Simulation summary

[GLLB-SC] theta-Al2O3: directionally averaged hole effective mass (harmonic mean) = 5.706 mₑ
[TPSS] Cr2PAs (Pmn21), +3% uniaxial strain along [010], other dimensions held: magnetic moment per atom = 0.50 μB per atom
[DFT (PBEsol)] WC-type HfS (P-6m2): V/N = 16.6 Å3/atom
[DFT (PBEsol)] zinc-blende GaSb (F-43m): empirically predicted hardness HV = 4.706 GPa, aggregate compressional wave velocity VP = 4.092 km s⁻¹, vt (polycrystal) = 2.367 km s⁻¹, θD^el = 255.8 K [experiment: Knoop hardness = 450 kgf/mm² (300 K), longitudinal speed of sound = 4.26 km/s (298 K), transverse speed of sound = 2.52 km/s, Debye temperature = 265 K]